DFT (PBEsol) predicts that Y6NiGe2 [P-62m] has an electronic DOS in a window of about ±0.4 eV centered on the Fermi energy of 1.258 states/eV per atom, a Voigt–Reuss–Hill shear modulus of 27.78 GPa, a Hill Young's modulus EH of 73.16 GPa, an elastic modulus C11 of 97.14 GPa, an elastic modulus C12 of 57.15 GPa and an elastic modulus C13 of 50.20 GPa.
HSE12s predicts that TiMoSi3C5 [P3m1] has an electronic DOS in a window of about ±0.4 eV centered on the Fermi energy of 0.237 states/eV per atom.
DFT (r2SCAN) predicts that MoWPt4Ni3 [Cm] has an electronic DOS in a window of about ±0.4 eV centered on the Fermi energy of 0.589 states/eV per atom and an enthalpy of mixing ΔH_mix from the C2/m end members W2Pt4Ni3 and Mo2Pt4Ni3 of -0.397 meV per atom.
HSE12 gives LaNi2In [P6_3/mmc] an electronic DOS in a window of about ±0.4 eV centered on the Fermi energy of 0.507 states/eV per atom.
r2SCAN+rVV10 predicts that Mo substituting for W in WRh3 [P63/mmc] (1 in 6) has an electronic DOS in a window of about ±0.4 eV centered on the Fermi energy of 0.694 states/eV per atom.
N12 predicts that TiRh3 [Pm-3m] has an electronic DOS in a window of about ±0.4 eV centered on the Fermi energy of 0.927 states/eV per atom.
DFT (PBEsol) predicts that Ni6BSn2 [Fm-3m] has an electronic DOS in a window of about ±0.4 eV centered on the Fermi energy of 0.591 states/eV per atom.
hybrid DFT (HSE06) predicts that a neutral Hf monovacancy (VHf) (site 3 of 3) in Hf5TiC2N4 [P-3m1] (36-atom cell) has an electronic DOS in a window of about ±0.4 eV centered on the Fermi energy of 0.196 states/eV per atom.
OFR2 gives substitutional Si on the In site (SiIn) (8-fold site) in In10Sn4Bi [I4/m] (1 in 20) an electronic DOS in a window of about ±0.4 eV centered on the Fermi energy of 0.451 states/eV per atom.
r2SCAN+SOC predicts that substitutional Bi on the Sn site (BiSn) in SnSbAs2 [R3m] (1 in 7) has an electronic DOS in a window of about ±0.4 eV centered on the Fermi energy of 0.375 states/eV per atom.
DFT-LDA predicts that a neutral Se antisite on the Mo site (SeMo) (next to 5 Se and 1 Te) in Ta2Mo2Se7Te [Pm] (24-atom cell) has an electronic DOS in a window of about ±0.4 eV centered on the Fermi energy of 0.458 states/eV per atom.
r2SCAN+SOC gives substitutional Pt on the Nb site (PtNb) in WC-type niobium nitride (1 in 18) an electronic DOS in a window of about ±0.4 eV centered on the Fermi energy of 0.129 states/eV per atom.
DFT (PBEsol) predicts that a neutral Co antisite on the N site (CoN) in dicobalt nitride (Co2N) [Pbcn] (24-atom cell) has an electronic DOS in a window of about ±0.4 eV centered on the Fermi energy of 1.057 states/eV per atom, a spin polarization around the Fermi energy of -24.41 %, a total spin moment per cell of 7.567 Bohr magnetons and a largest on-site spin moment of 1.587 Bohr magnetons.
HISS gives substitutional Hf on the Zr site (HfZr) in ZrPd2Cu [Pmmn] (1 in 8) an electronic DOS in a window of about ±0.4 eV centered on the Fermi energy of 0.318 states/eV per atom.
rVV10 predicts that substitutional P on the S site (PS) (site 5 of 7) in Ta2W2S7Te [P3m1] (1 in 21) has an electronic DOS in a window of about ±0.4 eV centered on the Fermi energy of 0.378 states/eV per atom.
r2SCAN+rVV10 gives a neutral Cr antisite on the Ti site (CrTi) in ordered Hf0.5Ti0.5Cr2 [F-43m] (24-atom cell) an electronic DOS in a window of about ±0.4 eV centered on the Fermi energy of 0.635 states/eV per atom.
DFT (r2SCAN) gives InAlPSb [P2_1/m] an electronic DOS in a window of about ±0.4 eV centered on the Fermi energy of 0.320 states/eV per atom.
HISS gives La2AgCu3As4 [P-4m2] an electronic DOS in a window of about ±0.4 eV centered on the Fermi energy of 0.117 states/eV per atom.
DFT-LDA predicts that a neutral Se monovacancy (v_Se) (site 2 of 2) in Mo3VS6Se2 [Cm] (24-atom cell) has an electronic DOS in a window of about ±0.4 eV centered on the Fermi energy of 0.382 states/eV per atom.
hybrid DFT (HSE06) predicts that a neutral P interstitial in GaAl2N2P [P3m1] (24-atom cell) has an electronic DOS in a window of about ±0.4 eV centered on the Fermi energy of 0.058 states/eV per atom.
DFT (r2SCAN) gives Co substituting for Zr (3-fold site) in hexagonal ZrO [P-62m] (1 in 18) an electronic DOS in a window of about ±0.4 eV centered on the Fermi energy of 0.219 states/eV per atom.
optB88-vdW predicts that a neutral Cu monovacancy (VCu) (site 5 of 5) in LaCu10In [Pmmm] (24-atom cell) has an electronic DOS in a window of about ±0.4 eV centered on the Fermi energy of 0.415 states/eV per atom.
DFT (r2SCAN) gives substitutional Au on the Ru site (AuRu) (next to 4 Al, 1 Pt, 5 Ru and 4 Ti) in TiRu2Pt2Al3 [P4mm] (1 in 8) an electronic DOS in a window of about ±0.4 eV centered on the Fermi energy of 0.372 states/eV per atom.
DFT (r2SCAN) predicts that Ti4AgIn3 [Fmmm] has an electronic DOS in a window of about ±0.4 eV centered on the Fermi energy of 0.955 states/eV per atom.